Formula; Symmetry; Theory; Remark; Effective mass of electrons [m_e]
Sr2B2S5; P1; r2SCAN; doubtful; 1.99